r²SCAN+rVV10 gives lanthanum cobalt copper antimonide (La₁₆CoCu₁₅Sb₃₂) [I-42m, #121] a density of 7.47 g/cm³, an energy above competing phases of 7 meV/atom, a cohesive energy of 4.34 eV/atom and a states at Fermi level of 0.33 per eV per atom. optB86b-vdW gives rhombohedral Bi₂Se₃ [R-3m, #166] a net moment of 0.00 μB/atom. r2SCAN predicts that the V_{O}⁰ defect in bismuth scandium oxide (BiScO₄) [P2/c, #13] (μ_O at the O-rich limit) has a defect formation energy of 1.41 eV. r2SCAN gives GdHfRh2 [P4/mmm] a spin polarisation of the current, negative for the minority spin of 9 %, a lowest plasma frequency of any direction of 4.60 eV, a highest plasma frequency of any direction of 5.44 eV, a resistivity times mean free path of 11.1 10⁻¹⁶ Ω m², a resistivity times mean free path, along the best axis of 9.7 10⁻¹⁶ Ω m² and a resistivity times mean free path, along the worst axis of 12.0 10⁻¹⁶ Ω m².